Computed values

the dissociation of adsorbed MoO₂Cl₂ into adsorbed MoO₂Cl and Cl on H-precovered Mo(110) (10.7 H atoms per nm²) (1.12 nm² surface supercell) was studied in harmonic transition-state theory on rev-vdW-DF2 (remark: this method missed its lab check on clean surfaces' barriers; may be too fast, as any rise to the separated fragments isn't counted), where its log10 γ (reaction probability per gas-phase collision with the surface, no blocking by the layer, 300 °C) equals 0.0.
Within r2SCAN ΔSCF on r2SCAN+rVV10 geometries, a C atom (in a molecule with no bond to the surface; bonded to H, 2 C and Hf; one of 5 alike) of intact adsorbed HfCp(NMe2)3 on amorphous SiO2 with 4.1 OH per nm² (coverage 0.69 per nm²) (remark: not checked against measurements; one small patch, and a learned potential made the glass; the surface is metastable, as it has a lower form; at best metastable, as a reacted form is lower) is found to have a C 1s CLS (zero at C attached to H, 2 C and Hf in gas-phase Hf(C5H5)(NMe2)3) of 0.64 eV, an initial-state part of the C 1s shift (relative to C bonded to H, 2 C and Hf in gaseous HfCp(NMe2)3) of 1.11 eV and a final-state (screening) part of the C 1s shift (relative to C bonded to H, 2 C and Hf in gaseous HfCp(NMe2)3) of -0.47 eV.
Ge_Si-Zn_Si in diamond cubic Si in Fd3̄m (defect charge 0, total spin 1, approximate point group Cs) was studied in r2SCAN on HSE06 geometries (remark: the ground state is unsure), where its spin population summed over all Ge atoms equals 0.22 electrons, its spin population summed over all Si atoms equals 1.57 electrons and its spin population summed over all Zn atoms equals 0.21 electrons.
Within HSE06 on r2SCAN geometries, a Ga atom (bonded to 5 O; 3.95 Å from the defect) at an O vacancy (charge +2; the missing O was bonded to 3 In and 1 Zn; nearest metals In at 2.2 Å, In at 2.4 Å, Zn at 2.5 Å, In at 2.5 Å and Zn at 3.1 Å) in amorphous InGaZnO4 (remark: such values missed their lab check; a learned potential made the glass) is found to have a ⁷¹Ga quadrupolar coupling constant C_Q of -16.3 MHz.